First-principles data

According to r2SCAN, sodium hydrosulfide (space group I4/m, #87) ((001) biaxial strain, ε<sub>∥</sub> = +2.4%, ε<sub>⊥</sub> = 0) has a mean distance to the nearest neighbour of 1.866 Å, a shortest distance from H to its first shell of neighbours of 1.351 Å and a longest distance from H to its first shell of neighbours of 1.351 Å.
According to PET-OMAD-S (machine-learned potential), BaMgAg<sub>2</sub>V<sub>2</sub>O<sub>8</sub> (space group P-3, #147) (+2.25% [1-100] uniaxial strain) has an energy relative to the unstrained cell of 1.859 meV/atom and a uniaxial stress, positive in tension of 1.996 GPa.
At the LDA level, In4AsSb3 (space group R3m) shows a volume of 32.2 Å³/atom.
At the PBEsol level, LaYRu<sub>2</sub>Si<sub>2</sub> (space group P4mm, #99) shows a phonon-limited resistivity at 300 K of 63.9 μΩ cm.
According to LDA, AgCuHgGeSe<sub>4</sub> (space group I-4, #82) (remark: doubtful: it includes the strain energy of another functional's geometry) has a formation energy of -0.13 eV/atom.
According to BLYP, FeNiSi<sub>2</sub> (space group P4/mmm, #123) has a net magnetic moment of 0.27 μB/atom.
According to HSE06, Y<sub>2</sub>Pt<sub>3</sub>PdSi<sub>2</sub> (space group P3m1, #156) (keeping the Y<sub>2</sub>Pt<sub>3</sub>PdGa<sub>2</sub> lattice) has a theoretical band gap of 0.00 eV.
According to HSE06, Ti<sub>2</sub>GaGe<sub>3</sub> (space group Amm2, #38) has a volume of 15.7 Å³/atom.